Computed values

Within r²SCAN, Ti4CuAu3 (Pmmn) is found to have a formation energy of -0.39 eV per atom.